Computed values

Substitutional Ga on the B site (Ga$_{\mathrm{B}}$) in orthorhombic ruthenium diboride (Ga doping level: 25%) was studied in r2SCAN (remark: doubtful), where its mean dopant–neighbour distance over the 3 closest atoms equals 2.264 Å.